Computed values

With HSE, we obtain for near-interfacial V_O defect with one S atom added, a-La$_2$O$_3$ on a-SiO$_2$ (distance from interface 1 into the amorphous La$_2$O$_3$: 0.5 Å) (remark: one site in one model; one charge is only metastable; the glass itself may hold the carrier; includes a wider rearrangement of the stack; its depth differs with its charge; this method missed its lab check) a (0/-1) charge transition level above the VBM of amorphous La$_2$O$_3$ of 5.15 eV.